DFT results

According to DFT (LDA), BeZnPb2SbPAs2 [#1] (remark: doubtful: it includes the strain energy of another functional's geometry) has an energy of mixing from BeZnPb2P2As2 and BeZnPb2Sb2As2 in the P1 structure of 10.82 meV/atom.